Computed values

| Crystal | Space group | Case | Theory | Remark | Result |
|---|---|---|---|---|---|
| Ba4SrB3N6 | Im-3m | - | r²SCAN | - | lattice constant a 8.004 Å |
| orthorhombic GaAlAu2S4 | I222 | - | vdW-DF2 | - | formation energy -0.76 eV per atom |
| Sc2Ti2CBi2 | - | (001) slab, slab thickness of about 15 Å, indexed in the ordered cell, Sc atoms nearest the surface replaced with Hf | BLYP | doubtful | work function 2.83 eV |
| tetragonal InMgPd8Pt2Ge2 | I4/mmm | - | r²SCAN | - | formation energy -0.51 eV per atom |
| rhombohedral Al3Ga4P3Sb4 | R3m | - | MACE-MPA-0 (machine-learned potential) | - | formation energy -0.24 eV per atom |
| Hf2ZrS4Se2 | P-3m1 | neutral Se vacancy, 36-atom cell, from the pure elements | LDA | doubtful: it includes the strain energy of another functional's geometry | formation energy 3.51 eV |
| monoclinic Co7V3(100) surface | C2/m | slab thickness = 12.4 Å | r²SCAN | doubtful | work function 3.94 eV |
| trigonal Ir2Sr4O9 | P-3m1 | - | MACE-MPA-0 (machine-learned potential) | - | elastic constant C44 56.04 GPa; highest zone-centre vibration of the computed cell 768.6 cm⁻¹; Poisson's ratio (Hill average) 0.286; longitudinal speed of sound in a polycrystal 4.816 km/s; transverse speed of sound in a polycrystal 2.638 km/s; elastic Debye temperature 355.0 K |
| orthorhombic Co3Ru4Mo | Cmm2 | neutral missing Co atom (site 2 of 2), 32 atoms per supercell | PBEsol | - | density of states within about 0.4 eV of the Fermi level 1.199 states/eV per atom; spin polarisation near the Fermi level 0.21 %; net spin moment of the cell 2.703 μB; largest spin moment on one atom 0.657 μB |
| orthorhombic NiCrGe | Cmcm | - | HSEsol | - | density of states within about 0.4 eV of the Fermi level 0.298 states/eV per atom; largest spin moment on one atom 3.331 μB |
| monoclinic ZnNi4O5 | C2/m | - | HSE06 | not the ground state | magnetic moment 0.80 μB per atom |
| triclinic In2AsSb | P1 | neutral missing As atom (site 2 of 2), 32-site supercell, all Δμ = 0 relative to the elemental phases | r2SCAN+D3(BJ) | doubtful: it includes the strain energy of another functional's geometry | formation energy 2.67 eV |
| MgIr2Sn2 | P2/c | Al substituting for Sn (4-fold site), 1 in 12 | r2SCAN+SOC | - | substitution energy -0.72 eV |
| orthorhombic CoYGe2(100) surface | Cmcm | slab thickness = 6.1 Å | PBEsol | - | surface energy 1.54 J/m² |
| orthorhombic Au2NpGe2 | Fmmm | - | PBEsol | not the ground state | volume 19.2 Å³ per atom |
| tetragonal SnCo2U2 | P4/mbm | - | optPBE-vdW | - | magnetic moment 0.32 μB per atom |
| SrMgSe2 | R-3m | (10-10) surface, 9.5 Å film | HSE06 | doubtful: the cells may differ in a second way, such as a distortion that only some of them made, so their differences needn't come from the stated change | electron affinity 3.17 eV |
| tetragonal Ru2ScP2(100) surface | I4/mmm | slab thickness = 4.0 Å | PBEsol+DMFT | - | computed band gap 0.00 eV |
| monoclinic Sn2VSe6 | C2/m | - | rev-vdW-DF2 | - | formation energy -0.40 eV per atom |
| Hf2TeSe | Pc | - | HSE06 | doubtful: it includes the strain energy of another functional's geometry | energy of mixing from HfSe and HfTe in the I41md structure 65.56 meV/atom |
| monoclinic Al3In5P8 | Cm | neutral missing In atom (site 3 of 5), 32 atoms per supercell | HSE06 | doubtful: the moment doesn't fit the electron count, so bands are partly filled on this k-mesh | computed widest gap near the Fermi level 1.128 eV; computed gap between filled and empty levels 0.000 eV; net spin moment of the cell 1.5 μB; largest spin moment on one atom 0.342 μB |
| Cu2NiSnO4 | P2/m | Cd substituting for Cu (site 1 of 2), 1 in 8 | r²SCAN | - | lattice constant a 5.353 Å; lattice constant b 3.158 Å; lattice constant c 6.116 Å; mean distance from the doped site to its 2 nearest neighbours 2.085 Å; change in volume per atom 2.149 % |
| tetragonal Ni2PtRu | I-4m2 | - | HSE06 | - | density of states within about 0.2 eV of the Fermi level 0.727 states/eV per atom; mean Fermi velocity 4.191 10⁵ m/s |
| trigonal GaCdInF6 | P312 | S incorporated on the F sublattice, 1 out of 18 | r²SCAN | - | lattice constant a 5.557 Å; lattice constant c 5.465 Å; mean distance from the doped site to its nearest neighbour 2.389 Å; change in volume per atom -2.913 % |
| trigonal PtSn4S10 | P-3m1 | neutral missing S atom (site 2 of 5), 45 atoms per supercell | HISS | - | computed widest gap near the Fermi level 1.698 eV; computed gap between filled and empty levels 1.698 eV |
| IrAu2Zn5 | I4/mmm | (100) surface, 10.0 Å film | LDA | - | density of states within about 0.2 eV of the Fermi level 0.254 states/eV per atom |
| tetragonal Bi2Sc4O(100) surface | I4/mmm | slab thickness = 10.7 Å | HISS | doubtful: it includes the strain energy of another functional's geometry | surface energy 0.90 J/m² |
| Zr5TiNbBi | Amm2 | - | r²SCAN | - | density of states within about 0.4 eV of the Fermi level 1.048 states/eV per atom; shear modulus (Hill average) 29.99 GPa; Young's modulus (Hill average) 81.76 GPa; Poisson's ratio (Hill average) 0.363; longitudinal speed of sound in a polycrystal 4.276 km/s; transverse speed of sound in a polycrystal 1.982 km/s |
| tetragonal Bi2Ga | I4/mmm | - | PBEsol | - | formation energy 0.08 eV per atom |
| ScMo2In4 | I4/mmm | - | SCAN | doubtful: it includes the strain energy of another functional's geometry | formation energy -0.05 eV per atom |
| famatinite Cu3SbS4 | I-42m | Mn incorporated on the Cu sublattice (site 1 of 2), 1 out of 12 | HISS | - | net spin moment of the cell 4.175 μB; largest spin moment on one atom 4.424 μB |
| tetragonal CoIr4Ru4 | I4/mmm | - | PET-OMat-S (machine-learned potential) | - | shear modulus (Hill average) 198.6 GPa; Young's modulus (Hill average) 487.2 GPa; elastic constant C11 591.7 GPa; elastic constant C12 107.1 GPa; elastic constant C13 198.1 GPa; elastic constant C33 485.1 GPa |